Calculated properties

[r²SCAN] lanthanum palladium silicide (LaPd₃Si) (space group No. 74): L* (CIELAB colour) = 78, CIELAB a* = -1, b* (CIELAB color) = 5, chroma in the CIE L*a*b* colour space = 5
[r²SCAN] lanthanum platinum phosphide (La₂Pt₃P) (space group No. 69): L* (CIELAB colour) = 74, CIELAB a* = 6, b* (CIELAB color) = 2, chroma in the CIE L*a*b* colour space = 6
[r2SCAN+rVV10] NbNi₂Te₂Se (space group No. 11): L* (CIELAB colour) = 72, CIELAB a* = -1, b* (CIELAB color) = -2, chroma in the CIE L*a*b* colour space = 2
[r²SCAN] uranium plutonium nitride (UPuN₂) (space group No. 166): L* (CIELAB colour) = 72, CIELAB a* = -7, b* (CIELAB color) = 8, chroma in the CIE L*a*b* colour space = 10